{"formula": "intermetallic CuIn2", "sg": "I41/acd", "case": "neutral antisite Cu on the In sublattice (10-fold site), cell size N_atoms = 24", "xc": "HSE06", "density of states within about 0.4 eV of the Fermi level [states/eV per atom]": 0.268}
{"formula": "Cu2Al3", "sg": "P-3m1", "case": "Ir substituting for Cu, 1 in 12", "xc": "HSE12s", "density of states within about 0.4 eV of the Fermi level [states/eV per atom]": 0.226}
{"formula": "intermetallic BaAu2InBi", "sg": "I-4m2", "case": "Ga incorporated on the In sublattice, 1 out of 5", "xc": "r2SCAN+SOC", "density of states within about 0.4 eV of the Fermi level [states/eV per atom]": 0.441}
{"formula": "intermetallic Y4IrIn", "sg": "F-43m", "case": "Ag incorporated on the Ir sublattice, 1 out of 4", "xc": "r2SCAN", "density of states within about 0.4 eV of the Fermi level [states/eV per atom]": 0.816}
{"formula": "Fe6CoGe", "sg": "P4/mmm", "case": "neutral Ge-on-Co antisite, 32-atom cell", "xc": "PBEsol", "density of states within about 0.4 eV of the Fermi level [states/eV per atom]": 0.881, "spin polarisation near the Fermi level [%]": -18.17, "net spin moment of the cell [μB]": 54.9, "largest spin moment on one atom [μB]": 2.450}
{"formula": "intermetallic CaNb6Sn6", "sg": "P6/mmm", "case": "Cd incorporated on the Sn sublattice (site 1 of 3), 1 out of 12", "xc": "HSE06", "density of states within about 0.4 eV of the Fermi level [states/eV per atom]": 0.465}
{"formula": "iron silicide Fe11Si5", "sg": "Pm-3m", "xc": "AM05", "density of states within about 0.4 eV of the Fermi level [states/eV per atom]": 0.836, "spin polarisation near the Fermi level [%]": 29.94, "largest spin moment on one atom [μB]": 2.571}
{"formula": "Cu6AsPS4Se4", "sg": "Amm2", "xc": "LDA", "density of states within about 0.4 eV of the Fermi level [states/eV per atom]": 0.232}
{"formula": "fluorite-type PtAl2", "sg": "Fm-3m", "case": "Co substituting for Al, 1 in 16", "xc": "r2SCAN", "density of states within about 0.4 eV of the Fermi level [states/eV per atom]": 0.409, "spin polarisation near the Fermi level [%]": -7.36, "net spin moment of the cell [μB]": 1.86, "largest spin moment on one atom [μB]": 2.035}
{"formula": "SnSi6CGe6", "sg": "P1", "case": "neutral Ge-site vacancy (site 2 of 6), cell size N_atoms = 28", "xc": "PBEsol", "remark": "doubtful: it relaxed to a cell whose proportions differ from the given one's by over 8%", "density of states within about 0.4 eV of the Fermi level [states/eV per atom]": 0.214}
{"formula": "intermetallic Ti5Ir3", "sg": "P4/mmm", "xc": "r2SCAN", "density of states within about 0.4 eV of the Fermi level [states/eV per atom]": 0.683}
{"formula": "Mg2Ni3B", "sg": "R-3m", "case": "neutral B interstitial, 24-atom cell", "xc": "PBEsol", "density of states within about 0.4 eV of the Fermi level [states/eV per atom]": 0.415}
{"formula": "intermetallic TaNbW4", "sg": "P-3m1", "case": "Zr incorporated on the Ta sublattice, 1 out of 6", "xc": "r2SCAN", "density of states within about 0.4 eV of the Fermi level [states/eV per atom]": 0.516}
{"formula": "lithium ruthenium oxide LiRuO3", "sg": "R-3c", "case": "Mg incorporated on the Li sublattice, 1 out of 8", "xc": "HSEsol+SOC", "remark": "doubtful: a missing or small moment may come from starting with too little spin, or none", "density of states within about 0.4 eV of the Fermi level [states/eV per atom]": 0.253}
{"formula": "NpB2", "sg": "P6/mmm", "xc": "PBEsol", "density of states within about 0.4 eV of the Fermi level [states/eV per atom]": 1.036, "largest spin moment on one atom [μB]": 1.508}
{"formula": "intermetallic Au6Cu5", "sg": "Immm", "case": "Zn incorporated on the Au sublattice (next to 5 Au and 6 Cu), 1 out of 18", "xc": "PBEsol", "density of states within about 0.4 eV of the Fermi level [states/eV per atom]": 0.290}